Calculated properties

Al incorporated on the Sn sublattice in vacancy-ordered double perovskite cesium tin(IV) chloride (1 in every 4 substituted) was studied in GGA-PBE, where its substitution energy equals -0.17 eV.
C incorporated on the N sublattice (next to 3 V and 3 Zr) in trigonal Zr₂VN₃ [P-3m1] (1 in every 12 substituted) was studied in GGA-PBEsol (remark: doubtful), where its substitution energy equals 1.38 eV.
Within r²SCAN, In incorporated on the Si sublattice (site 2 of 2) in monoclinic SnGe₂Si₃N₈ [C2] (1 in every 6 substituted) (remark: doubtful) is found to have a substitution energy of 4.63 eV.
Within PET-MAD-S 1.6+D3(BJ) (machine-learned potential), Mg substituting for Ga in zinc-blende GaSb [F-43m] (1 in 16) is found to have a substitution energy of 0.11 eV.
Sb incorporated on the Sn sublattice (next to 4 Ge) in trigonal Sn₂SiGe₃ [P3m1] (1 in every 8 substituted) was studied in DFT-LDA, where its substitution energy equals 0.54 eV.
Cd incorporated on the Mg sublattice in rhombohedral MgCu₂ [R-3m] (-1.5% biaxial strain in the (111) plane, 1/8 doping) was studied in GGA-PBEsol, where its substitution energy equals 0.27 eV.
Within GGA-PBE, Mo incorporated on the Ta sublattice (site 3 of 3) in monoclinic Ta₅NbC₆ [P2/m] (1 in every 10 substituted) is found to have a substitution energy of 1.49 eV.
Within GGA-PBEsol, P incorporated on the N sublattice (next to 3 Hf and 3 Nb) in rhombohedral Hf₂Zr₂NbN₅ [R3m] (1 in every 20 substituted) (remark: doubtful: it includes the strain energy of another functional's geometry) is found to have a substitution energy of 3.01 eV.
Zn substituting for Ga in GaAl3As3Bi [R3m] (1 in 4) was studied in DFT-LDA (remark: doubtful: it includes the strain energy of another functional's geometry), where its substitution energy equals 0.23 eV.
Within optB88-vdW, V substituting for Nb (next to 4 S and 2 Se) in NbWSSe3 [Pmm2] (1 in 4) (remark: doubtful: it includes the strain energy of another functional's geometry) is found to have a substitution energy of 0.69 eV.
P incorporated on the Te sublattice (3-fold site) in rhombohedral SnSb₂S₂Te₂ [R3m] (1 in every 8 substituted) was studied in TPSS (remark: doubtful: it includes the strain energy of another functional's geometry), where its substitution energy equals 0.41 eV.
Within PET-MAD-S 1.6 (machine-learned potential), Sn incorporated on the Ga sublattice (6-fold site) in tetragonal Ga₃Te₄ [I4₁/amd] (1 in every 12 substituted) is found to have a substitution energy of 0.32 eV.
Within GGA-PBE, Fe substituting for Co in YCo2B2 [I4/mmm] (1 in 10) (remark: doubtful: it includes the strain energy of another functional's geometry) is found to have a substitution energy of 0.28 eV.
Within GGA-PBE, Ag incorporated on the Ru sublattice in tetragonal RuAl₂ [I4/mmm] (-0.5% biaxial strain in the (001) plane, 1/9 doping) (remark: doubtful: it includes the strain energy of another functional's geometry) is found to have a substitution energy of 2.79 eV.
Within GGA-PBE, Ir incorporated on the Ni sublattice in half-Heusler ScNiSb [F-43m] (1 in every 8 substituted) is found to have a substitution energy of 0.20 eV.
Within WC, Mo substituting for Ti (site 1 of 2) in HfZrTi2N4 [I-4m2] (1 in 8) (remark: doubtful: it includes the strain energy of another functional's geometry) is found to have a substitution energy of 2.98 eV.